First-principles data

Calculations on carbon substituting for indium in wurtzite indium mononitride (q = +1, C displaced from the lattice site after relaxation) with PBEsol (remark: from a small supercell, whose images affect the defect strongly; the host's gap nearly or wholly closes in this functional) yield a k_stretch(C–N) for the 3 nearest N neighbouring C or its starting site of 12.7 eV/Å² and a k_stretch(C–N) for the 4th closest N to C among those adjacent to it or to its initial site of -0.5 eV/Å².